Simulation summary

Rh [Fm-3m, no. 225], free-standing wire, 0.44 nm across and running along [110],, 3 atoms per period; PBEsol on rescaled r²SCAN geometries (remark: the relaxation wasn't fully converged); DOS at E_F 2.67 states/(eV atom)
aq. reaction producing SiHF3 + GeH4 from HF + SiHF2(GeH3), purely implicit solvation in pure water, undissociated molecules at 1 M; r²SCAN-D4/SMD//B3LYP-D4 (remark: checked against only a few measurements; the continuum hydrates HF too weakly); reaction free energy at 25 °C -139.4 kJ/mol
aqueous reaction between HF and Si(OH)3-CH2SiH3 (a cluster analogue of SiC or SiCO) that breaks the Si–C linkage, no further explicit waters, etchant at 1 mol/L, associative path; ωB97M-V/C-PCM//B3LYP-D4 (remark: this method missed its lab check); ΔG(separated reactants → reactant complex) at 25 °C 3.9 kJ/mol; Gibbs free energy of the first transition state (Si-F bond formation and H transfer) relative to the separated reactants at 25 °C 102.4 kJ/mol; Gibbs free energy of the intermediate (adduct) relative to the separated reactants at 25 °C 58.2 kJ/mol; ΔG‡(TS2) with respect to the separated reactants for Si–C scission with H transfer at 25 °C 159.4 kJ/mol; relative free energy of the product complex (PC) at 25 °C, with the sum of the isolated reactants set to zero -98.5 kJ/mol
gaseous SnMe3(Me-amd)⁺, doublet, cation of: (N,N'-dimethylacetamidinato)trimethyltin; ωB97X-D3(BJ); center-to-ligand d_min(Sn–C) 2.108 Å; longest center-to-ligand Sn–C distance 2.120 Å; center-to-ligand d_min(Sn–N) 2.227 Å; longest center-to-ligand Sn–N distance 2.866 Å; min ∠C-Sn-C 113 deg; largest C–Sn–C bond angle 121 deg
non-crystalline HfO2 with 6.7 surface OH groups per square nanometer, reaction Hf(NEtMe)4 → HfC12H32N4(H)* (in which the surface's O-H bond parts, with what it took from the surface in brackets; Hf(NEtMe)4 = tetrakis(ethylmethylamido)hafnium) at a full inhibitor layer of acetic acid (bound by AcOH + OH* → C2H3O2* + H2O; 6.7 per nm²), less one molecule per cell,, 1.19 nm² surface unit cell, gas-phase pressure of 10 Pa; transition-state theory on optB88-vdW//r²SCAN+rVV10 (remark: not checked against measurements; crowded by its periodic images; one patch of a glass that a learned potential made; with estimated vibrations); Arrhenius parameter E_a for the rate constant from the adsorbed state at 250 °C 0.86 eV; log10(k/s⁻¹) from the adsorbed state at 250 °C 4.8; log10(forward TOF / s⁻¹) at 250 °C, without the back reaction -4.2
a shorted capacitor of polar (Pca21) Hf0.5Zr0.5O2 (001) between Ta(110) electrodes, 8 cation planes thick, ordered alloy, bcc Ta strained to fit the film, abrupt single-domain model, polarization counted from cubic fluorite, at the interface that the polarization points away from; r²SCAN+rVV10 (remark: not checked against measurements); interlayer spacing between the last cation layer of the film and the first electrode layer 2.87 Å; rumpling of the electrode's first atomic plane 0.22 Å; QTAIM charge per unit area on the closer half of the electrode 4.86 e/nm²; mean QTAIM charge of the outermost O atoms in the film -1.36 e; z(outermost O) − z(outermost cations) in the film (z pointing outward) 1.63 Å
the reaction SiCl3I* → SiCl3* + I* on Si-terminated NiSi2(111); r²SCAN+rVV10//rev-vdW-DF2 (remark: the same calculation in rev-vdW-DF2 missed its lab check); activation energy from the adsorbed reactant 0.54 eV; apparent activation energy relative to the gas-phase reactant 0.03 eV
transition state of the gas-phase reaction Hf(CH3)2Cp2 + Si(OH)(OSiH3)3 → Hf(CH3)Cp2(OH) + Si(CH3)(OSiH3)3, singlet path; second reactant: a molecular model of a lone silanol; surface modeled: silica; ωB97X-D3(BJ); breaking hafnium–carbon bond distance 2.49 Å; breaking-bond Hf-C MBO 0.68; breaking silicon–oxygen bond distance 1.68 Å; breaking-bond Si-O MBO 1.00; forming Hf–O bond length 2.24 Å; Mayer bond order between the bond-forming Hf and O atoms 0.35
the reaction CH2CCH* + O* → CH2CC* + OH* on Cu(111); RPBE//rev-vdW-DF2; E_a relative to separately adsorbed reactants 0.77 eV
Sb-substituted tetragonal WSi2(112) (Si-terminated, one Si → Sb, site depth 0.5 Å); RPBE on rescaled rev-vdW-DF2 geometries (remark: the same calculation in rev-vdW-DF2 missed its lab check on pure metals); formation energy of substitutional Sb at the Si site relative to SbH3(g) − 3/2 H2(g) and Si(s) -0.98 eV; E_segr from a like site at 4.4 Å depth to this site (negative if exothermic) -2.07 eV
amorphous In-Ga-Zn oxide (In:Ga:Zn = 5:1:6), In atom (bonded to 6 O; to 5 O without the defect; 3.46 Å from the defect) at interstitial H (charge -1; as a hydroxyl; nearest metals Zn at 2.4 Å, Zn at 2.5 Å, Zn at 2.5 Å, Ga at 2.7 Å and In at 2.8 Å); r²SCAN (remark: such values missed their lab check, which had only other elements; a learned potential made the glass; it may ionize in a larger cell; metals trap two of the electrons, and in HSE06 such forms are almost never as stable as charge +1; includes a lasting rearrangement of the glass); C_Q (e²qQ/h) of ¹¹⁵In 260 MHz; EFG asymmetry parameter η 0.32
ScAl3 [Pm-3m, no. 221], one B atom captured by the Al monovacancy; r²SCAN (remark: not checked against measurements); log10 of the vacancy concentration per host atom required to trap 50% of the B at 100 °C -12.4; log10 of the vacancy concentration per host atom required to trap 50% of the B at 400 °C -7.6; log10 of the vacancy concentration per host atom required to trap 50% of the B at 800 °C -5.3
single gas-phase pair of neutral Na and Co atoms, lowest-energy electronic solution found, vs. two non-interacting atoms; scalar-relativistic ωB97M-V (remark: not checked against measurements); interatomic potential energy U(r) at r = 1 Å 48.72 eV; interatomic potential energy U(r) at r = 1.1 Å 30.27 eV; interatomic potential energy U(r) at r = 1.2 Å 19.27 eV; interatomic potential energy U(r) at r = 1.3 Å 12.51 eV; interatomic potential energy U(r) at r = 1.4 Å 8.016 eV; interatomic potential energy U(r) at r = 1.5 Å 5.176 eV
WC [P-6m2, no. 187], free-standing wire, 1.09 nm across and running along [2-1-10],, modeled as a periodic W13C13 cell of 26 atoms; r²SCAN (remark: this method missed its lab check on elements' work functions; magnetic here, unlike the bulk, perhaps spuriously); Φ 4.60 eV
clean W(110) surface, reaction HfCpCl3 → Hf(C5H5)Cl2* + Cl* (HfCpCl3 = trichloro(cyclopentadienyl)hafnium) at a full inhibitor layer of acetic acid (bound by AcOH → C2H3O2* + ½ H2; 7.4 per nm²), slab cell with a surface area of 1.48 nm²; optB88-vdW//r²SCAN+rVV10 (remark: not checked against measurements; the inhibitors move aside, over an unknown barrier); transition-state energy relative to the separated reactants 1.93 eV; activation barrier from the adsorbed state 2.63 eV; ΔE_rxn (separated reactants → adsorbed products) 1.07 eV
tetragonal MoSi2, magnesium substitutional on molybdenum (Mg_{Mo}); GGA-PBEsol (remark: not checked against measurements); algebraically smallest eigenvalue of P_ij, the elastic dipole tensor (positive if the crystal expands) 7.0 eV; P_2, elastic dipole tensor eigenvalue with P_1 ≤ P_2 ≤ P_3 (positive for expansion) 8.2 eV; largest principal value of the elastic dipole tensor (positive for lattice expansion) 8.2 eV